crystal, case, theory, e²Qq/h (¹⁴N) [MHz], site spin magnetisation (Voronoi-cell integration) [electrons]
wurtzite gallium nitride, "point defect Sr(Ga), charge +1, spin 1, about Cs symmetry, nucleus: N with 4 Ga at 1.92 to 1.96 Å, 2.84 Å from the atom with the most spin, mean of 2 alike", r²SCAN on HSE06 geometries, 0.29, 0.066
wurtzite aluminum nitride, "point defect Tc(Al), charge +1, spin 1/2, about Cs symmetry, nucleus: N with 1 Tc at 1.90 Å and 3 Al at 1.92 to 1.95 Å, 1.9 Å from the atom with the most spin", r²SCAN on HSE06 geometries, 0.75, 0.081